Calculated properties

1. KAmGeS4 (P21): r²SCAN+rVV10 net magnetic moment 0.9 μB/atom
2. Ti2VIr (P42/mmc): r2SCAN net magnetic moment 0.0 μB/atom
3. Rb6SnF12 (R-3): r2SCAN net magnetic moment 0.1 μB/atom
4. CsRb2UF8 (I-4m2): r²SCAN+U net magnetic moment 0.1 μB/atom
5. Cu3NiF6 (P-1): r²SCAN+U net magnetic moment 0.0 μB/atom
6. Y2CoS (Cmcm): r2SCAN net magnetic moment 0.0 μB/atom
7. RbCaTiCl6 (C2/c): r²SCAN+U+rVV10 net magnetic moment 0.1 μB/atom
8. CePaVO6 (P-31c): r2SCAN net magnetic moment 0.2 μB/atom